Task: estimate the PBEsol result for substitutional N on the O site (NO) (site 7 of 8) in HfTiGe2O8 (No. 6) (1 in every 32 substituted).
Answer: net spin moment of the cell 1 μB and largest spin moment on one atom 0.662 μB

Q: What does r2SCAN give for RbAg2PS2Se2 (C2)?
A: The lattice constant a is 10.72 Å, the lattice constant b is 6.689 Å and the lattice constant c is 7.174 Å.

Q: What does r2SCAN give for a neutral Al vacancy (VAl) in LaInAl (No. 62) (24-atom cell, μi = μi(pure element))?
A: The formation energy is 1.22 eV.

Q: What does HISS give for the (100) surface plane of Mg2Cd3Se2Te3 (No. 44) (film 4.5 angstroms in thickness)?
A: The calculated smallest direct gap is 3.045 eV.

Q: What does HISS give for the (110) surface of La4As2TeS (Imma) (6.1 Å film)?
A: The work function is 2.75 eV.

Q: What does HSE06 give for the (101) surface of IrCu (P4/nmm) (10.1 Å film) (remark: doubtful: it includes the strain energy of another functional's geometry)?
A: The surface energy is 2.41 J/m2.

Q: What does HSE06 give for the (100) surface plane of ordered In0.6Al0.4Sb (No. 119) (film 6.8 angstroms in thickness)?
A: The surface energy is 0.52 J/m2.

Task: estimate the LDA result for substitutional Sb on the Sn site (SbSn) (site 1 of 3) in ordered Sn0.1875Si0.3125Ge0.5 (No. 6) (1 in every 6 substituted).
Answer: calculated gap between filled and empty levels 0.000 eV